Formula & System & Theory & Remark & Shortest Co-Co bond distance [angstrom] & Longest Co-Co bond distance [angstrom] & Cobalt–gallium bond distance to the adsorbate [angstrom] \\
\hline
clean (0001) surface of cobalt & surface Co atom (bonded to 9 Co, and to Ga of the adsorbate; level with the adsorbate-free surface's top heavy atom; one of 2 alike) beside intact adsorbed GaMe3, at a coverage of 1.19/nm² & r2SCAN+rVV10 & at best metastable, as a reacted form is lower & 2.39 & 2.51 & 2.59 \\